gas-phase dissociative electron attachment e⁻ + AsMe2(NEt2) → AsMe(NEt2)⁻ + CH3 by CCSD(T)//ωB97X-D3(BJ) (remark: not checked against measurements) -> minimum energy thermochemically required for the reaction at 0 K 1.81 eV
gas-phase dissociative electron attachment e⁻ + AlCl2(iPr-amd) → AlCl(iPr-amd)⁻ + Cl, iPr-amd: N,N'-diisopropylacetamidinato by ωB97M-V//ωB97X-D3(BJ) (remark: not checked against measurements) -> minimum energy thermochemically required for the reaction at 0 K 4.45 eV
gas-phase dissociative electron attachment e⁻ + WCl5(OtBu) → WCl5⁻ + OtBu by r2SCAN-D4//ωB97X-D3(BJ) (remark: not checked against measurements) -> minimum energy thermochemically required for the reaction at 0 K 0.01 eV
gas-phase dissociative electron attachment e⁻ + TiCl3(hfac) → TiCl2(hfac)⁻ + Cl, hfac: hexafluoroacetylacetonato by PBE0-D3(BJ)//ωB97X-D3(BJ) (remark: not checked against measurements) -> minimum energy thermochemically required for the reaction at 0 K -0.08 eV